Crystal	Symmetry	Theory	Result
Ir1 Ta1 Ti1 W1	F-43m, No. 216	DFT-r2SCAN	unscreened plasma energy of free electrons 3.29 eV; lowest plasmon 16.21 eV; sunlight absorbed by an opaque piece 38 %; daylight through a 10 nm film 10 %; mean interband ε2 from 800 to 2500 nm 41
Pd5 Sb2	C2/m, No. 12	DFT-r2SCAN	plasma frequency 4.51 eV; rms Fermi velocity 5.60 ×10⁵ m/s; resistivity times mean free path 14.6 ×10⁻¹⁶ Ω m²; lowest plasma frequency 4.06 eV; highest plasma frequency 5.11 eV; resistivity times mean free path along best axis 12.0 ×10⁻¹⁶ Ω m²
SrCo2Al3	Cmcm	DFT-r2SCAN	nearest neighbours (Co–Al) 2.45 Å; nearest neighbours (Sr–Al) 3.25 Å
Ga2 Ir1 La1 Rh1	I-4m2, No. 119	DFT-r2SCAN	permittivity at 633 nm (ε1) 0.78; permittivity at 633 nm (ε2) 22
Fe3 Ge1 Te2	P6_3/mmc, No. 194	r2SCAN+rVV10	resistivity times mean free path along worst axis 53.6 ×10⁻¹⁶ Ω m²; spin polarisation of current 66 %
Cl6 Cs1 Li1 Re1	P312, No. 149	r2SCAN+rVV10	electron density of states mass 12 m_e; effective density of conduction states at 300 K 9.9e+20 per cm³; distance to the next conduction band of its spin 0.00 eV; hole mass 8.5 m_e; hole density of states mass 9.9 m_e; effective density of valence states at 300 K 7.8e+20 per cm³
Cl6 Rb1 Tl5	C2/m, No. 12	r2SCAN+rVV10	elastic constant (C44) 16.2 GPa; elastic constant (C55) 16.2 GPa; elastic constant (C66) 9.2 GPa; elastic constant (C15) -9.9 GPa; elastic constant (C25) 9.9 GPa; elastic constant (C35) 0.0 GPa
Ce2 Ir2 Pb1	P4/mbm, No. 127	DFT-r2SCAN	permittivity at 633 nm (ε1) -2.3; permittivity at 633 nm (ε2) 33